First-principles data

SnGe₂As₃ [P3̄m1], (011̄2) face
functional: optB86b-vdW
work function φ: 4.54 eV

MgSc₆S₈ [P1̄], (112̄) face
functional: DFT (r2SCAN)
work function φ: 3.03 eV

Ni₅SiB [P4/nbm], (111) face, non-spin-polarized
functional: DFT (r2SCAN)
work function φ: 4.47 eV

Zr₆N [P3̄m1], (011̄2) face
functional: DFT (r2SCAN)
work function φ: 3.77 eV

Pd₃Ag [I4/mmm], (116) face
functional: DFT (r2SCAN)
work function φ: 4.92 eV

MnFe₂B₄ [Immm], (112) face
functional: DFT (r2SCAN)
work function φ: 5.02 eV

Mn₃Co₄Al [I4/mmm], (114) face
functional: DFT (r2SCAN)
work function φ: 4.52 eV

Au₅InSi [P4/mmm], (101) face
functional: DFT (r2SCAN)
work function φ: 4.52 eV

YVB₄ [Pbam], (010) face
functional: r2SCAN+rVV10
work function φ: 4.26 eV

Hf₃TaRu₄ [Im3̄m], (100) face
functional: DFT (r2SCAN)
work function φ: 3.55 eV

CsCl-type IrGa [Pm3̄m], (100) face
functional: DFT (r2SCAN)
work function φ: 4.41 eV

Ca2Ni7P4 [Pmn21], (130) surface, no spin
functional: DFT (r2SCAN)
work function φ: 4.04 eV

Pd2HfGa [P63/mmc], (10-13) surface
functional: DFT (r2SCAN)
work function φ: 4.18 eV

A15 Nb₃Si [Pm3̄n], (221) face
functional: DFT (r2SCAN)
work function φ: 3.79 eV

rutile TaO2 [P42/mnm], (111) surface
functional: DFT (r2SCAN)
work function φ: 3.53 eV

Er₃Cu₄Ge₄ [Immm], (114) face
functional: DFT (r2SCAN)
work function φ: 4.05 eV

Gd₃InSi [Cmmm], (221) face
functional: DFT (r2SCAN)
work function φ: 3.57 eV

CaIrSn2 [Cmcm], (170) surface
functional: DFT (r2SCAN)
work function φ: 3.46 eV

Ti₃VMo [P2₁/m], (010) face
functional: DFT (r2SCAN)
work function φ: 4.29 eV

ZrWMo [Imma], (031) face
functional: DFT (r2SCAN)
work function φ: 3.76 eV

Ta₅Ga₃ [I4/mcm], (100) face
functional: DFT (r2SCAN)
work function φ: 3.68 eV

BaPd₂Bi₂ [P2₁/m], (100) face
functional: DFT (r2SCAN)
work function φ: 3.73 eV

Nb₄CrSi₃ [I4/mcm], (310) face
functional: DFT (r2SCAN)
work function φ: 4.33 eV

β-Ti₃Au [Pm3̄n], (321) face
functional: DFT (r2SCAN)
work function φ: 3.63 eV

LaAlSi₂ [P3̄m1], (101̄2) face
functional: DFT (r2SCAN)
work function φ: 3.47 eV

HfTe₃ (hafnium tritelluride) [P2₁/m], (103̄) face
functional: r2SCAN+rVV10
work function φ: 4.93 eV

Fe₅Ni₃ [P4/mmm], (113) face
functional: DFT (r2SCAN)
work function φ: 4.64 eV

Hf₄BN₂ [C2/m], (001) face
functional: DFT (r2SCAN)
work function φ: 3.53 eV

ScC (scandium monocarbide) [Pnma], (001) face
functional: DFT (r2SCAN)
work function φ: 3.46 eV

Ti₄CoN₂ [C2/m], (102) face
functional: r2SCAN+rVV10
work function φ: 3.58 eV

Pb (elemental lead) [Fm3̄m], (331) face
functional: DFT (r2SCAN)
work function φ: 3.81 eV
measured: Pb (Fm-3m): work function 3.94 eV (contact potential)

HfTi₂ [P6/mmm], (303̄1) face
functional: DFT (r2SCAN)
work function φ: 3.27 eV